perovskite SrZrO3 with 2 In substituting for Zr and 1 O vacancy per 8 formula units, most stable configuration found, stress-free, Pm symmetry, pseudocubic setting (a ≤ b ≤ c) by PBEsol on r2SCAN+rVV10 geometries (remark: not checked against measurements) -> average BEC of In along a 2.22 e, site-averaged b-axis Born effective charge of indium 3.71 e, Born effective charge along c averaged over all In ions 3.75 e, average BEC of O along a -2.60 e, site-averaged b-axis Born effective charge of oxygen -2.68 e, Born effective charge along c averaged over all O ions -2.68 e